rev-vdW-DF2 predicts that the dissociation of adsorbed AlHI into adsorbed AlI and H on Mo(110) has a length of the breaking Al-H bond in the transition state of 1.91 angstrom, a magnitude of the imaginary frequency at the transition state in the rigid-slab approximation of 141 cm^-1, a net Bader charge on the adsorbate in the activated complex of -0.31 e and a ZPE difference between transition state and initial state of -0.03 eV. r²SCAN predicts that a periodically ordered alloy containing 1 N_C per 16 C lattice sites in carbon (No. 227) (electrically neutral R3m cell of C15N, shear loading along [11-2] on (111), fully relaxed apart from the imposed shear) (remark: the cell distorts with no load, and only one orientation of that was followed) has a strain energy at 1.4% shear strain of 1.6 meV atom⁻¹, a strain energy at 3.5% shear strain of 10.0 meV atom⁻¹, a strain energy at 5.2% shear strain of 22.2 meV atom⁻¹, a strain energy at 6.1% shear strain of 29.9 meV atom⁻¹, a strain energy at 7% shear strain of 38.7 meV atom⁻¹ and a strain energy at 8.8% shear strain of 59.0 meV atom⁻¹. r2SCAN+rVV10 predicts that an inhibitor layer of 1,3-diisopropylimidazol-2-ylidene (bound by IiPr + H* → C9H17N2*) on methylated amorphous SiO2 with 2.8 Si-CH3/nm² and 1.4 OH/nm² (model of SiOCH) (1.45 nm² periodic slab model) (remark: this method missed its lab check on layers' densities and losses; one more molecule would fit; one patch of a glass that a learned potential made; the slab may have a lower form) has an areal density at saturation (limit: no sites left, or further molecules bound more than 0.5 eV less strongly than the first) of 0.7 molecules per nm². rev-vdW-DF2 on r2SCAN+rVV10 geometries gives the reaction Si-O + NH3 → Si-NH2 + H-O of one molecule with one Si-O bond in organosilicate glass (SiCOH) with two methyl groups to three Si (modelled as Si27C18O45H54) (mean over 3 typical bonds) (remark: barely checked against measurements; the glass is a bond-switching model; probably about 0.2 eV too low, to judge by coupled cluster on molecules) an energy of the activated complex relative to the free gas and the bare glass of 1.61 eV and an activation energy relative to the molecule's lowest-energy state next to the bond of 1.80 eV. r²SCAN predicts that Re (hcp) bicrystal with a (10-12) symmetric tilt boundary, rotation axis [1-210] has a radius of the largest empty sphere, measured to the nearest atom center of 1.94 angstrom. PBE0-D3(BJ)//ωB97X-D3(BJ) predicts that the gas-phase dissociation Ta(NtBu)F → Ta(NtBu) + F (remark: not checked against measurements) has a dissociation energy at 0 K of 6.12 eV. CCSD(T)//ωB97X-D3(BJ) gives the gas-phase dissociative electron attachment e⁻ + Ta(OH)2 → Ta(OH)⁻ + OH (remark: not checked against measurements; a ground state's spin is unsure) a minimum energy thermochemically required for the reaction at 0 K of 5.33 eV. ωB97M-V without VV10//ωB97X-D3(BJ) predicts that gaseous SnMe2 (name: dimethyltin) (remark: not checked against measurements) has an average static electronic dipole polarizability of 11.2 Å³.